Simulation summary

HSEsol predicts that the (10$\bar{1}$0) facet of Sc$_{4}$Ni$_{2}$ZnGa (space group R$\bar{3}$m) (3.9 Å film) (remark: doubtful: it includes the strain energy of another functional's geometry) has an E$_{surf}$ of 1.57 J m⁻². rigid-ion Morse (force field) predicts that the (001) facet of Sr$_{2}$ZnO$_{3}$ (space group C2/c) (11.8 Å film) has an E$_{surf}$ of 0.95 J m⁻². r2SCAN predicts that the (110) facet of HfSnS$_{3}$Se (space group Imm2) (5.2 Å film) has an E$_{surf}$ of 0.40 J m⁻². HSE06 gives the (110) facet of MnCo$_{5}$Ga$_{4}$ (space group P4/mmm) (8.0 Å film) (remark: doubtful: it includes the strain energy of another functional's geometry) an E$_{surf}$ of 1.10 J m⁻².